DFT-PBEsol predicts that a single Ru adatom on monolayer MoS2 under 1.5% of biaxial tension (remark: the same calculation in r2SCAN+rVV10 missed its lab check on barriers) has a ΔE_hop, easy direction of 0.972 eV. ωB97M-V//ωB97X-D3(BJ) gives the gas-phase dissociation W(O)Me2⁻ → WMe2 + O⁻ (remark: not checked against measurements) a dissociation energy at 0 K of 7.25 eV. r2SCAN-D4//rev-vdW-DF2 predicts that solid Sn(OCH2tBu)2 (molecules joined by long bonds, space group P1, 2 formula units per primitive cell) (remark: the same calculation in rev-vdW-DF2 missed its lab check on differences between like compounds; the molecule's bonding changes as it leaves the crystal) has an E_sub (no ZPE or thermal corrections) of 168.0 kJ/mol, a sublimation enthalpy ΔH_sub at 298 K of 164.1 kJ/mol and a dispersion component (D4) of the static energy of sublimation of 58.2 kJ/mol. rev-vdW-DF2//r2SCAN+rVV10 predicts that the reaction AsH3(g) + Cl* → AsH2* + HCl(g) (exchange with a surface group; the two bonds swap partners) at a surface Si atom on Cl-saturated Si(001)-(2×1) surface (2.36 nm² cell) (remark: not checked against measurements) has an activation energy from the adsorbed state of 1.07 eV, a TS energy relative to isolated reactants of 0.94 eV and an activation barrier for the reverse reaction, starting from the adsorbed products of 0.48 eV.